Simulation summary

Calculations on N substituting for S (site 3 of 4) in Cd4Zn3S4Se3 (R3m) (1 in 12) with DFT-HSE06 yield an energy of substitution of 4.4 eV.
Calculations on an As dopant on a N site (AsN) in Nb2CN (#36) (1 of 8 replaced) with r2SCAN-L (remark: doubtful: it includes the strain energy of another functional's geometry) yield an energy of substitution of 3.9 eV.
With DFT-r2SCAN, we obtain for a Sn dopant on a Rh site (SnRh) in Nb3Rh (#223) (1 of 8 replaced) an energy of substitution of 0.8 eV.
With DFT-PBEsol, we obtain for Mn substituting for Cr in FrCrN2 (Fd-3m) (1 in 8) an energy of substitution of 0.6 eV.
Calculations on a Cd dopant on an Au site (CdAu) (site 2 of 2) in MgAu6Ag (#187) (1 of 18 replaced) with DFT-PBEsol (remark: doubtful) yield an energy of substitution of -0.1 eV.
With DFT-r2SCAN, we obtain for a Ni dopant on a Ru site (NiRu) (next to 2 Al, 2 Rh, 4 Ru and 6 Ti) in Ti2Ru3RhAl2 (#25) (1 of 12 replaced) an energy of substitution of 0.6 eV.
With mBEEF, we obtain for Ge substituting for C in Ti3AlC2 (P63/mmc) (1 in 16) (remark: doubtful: it includes the strain energy of another functional's geometry) an energy of substitution of 4.0 eV.
Calculations on a Ni dopant on a Pt site (NiPt) (4-fold site) in Ca2Pt3AlSi4 (#21) (1 of 9 replaced) with DFT-PBEsol yield an energy of substitution of 1.1 eV.